Cd5Zn3Se8 in Cm, neutral Zn vacancy (site 2 of 3), 32-atom cell; DFT-r2SCAN; mean outward shift of the defect site's first shell of neighbours: -0.018 Å; largest shift of a host atom: 0.288 Å
YPtAg in Cmcm, (010) surface, 9.5 Å film; rev-vdW-DF2; density of states within about 0.2 eV of the Fermi level: 0.462 states/eV per atom